Simulation summary

* O interstitial near the amorphous Al₂O₃/amorphous InGaZn₄O₇ interface, on the a-Al₂O₃ side, 2.3 Å from interface 2, bonds to Al: 3 at charge 0, 3 at charge -2: HISS (remark: one site in one model; the defect moves or rebonds away from this site; not converged with the cell's size; the same calculation in HSE06 missed its lab check) ε(0/-2) − E_VBM, a-InGaZn₄O₇ 2.21 eV
* vacant O site near the boundary between non-crystalline HfO₂ and non-crystalline InGaZn₄O₇, a-InGaZn₄O₇ side, 6.6 Å from interface 2, local coordination 1 Ga + 1 In + 2 Zn: HISS (remark: one site in one model; the glass itself may hold the carrier; a lower structure may be missing; the same calculation in HSE06 missed its lab check) ε(+2/0) − E_VBM, a-InGaZn₄O₇ 3.19 eV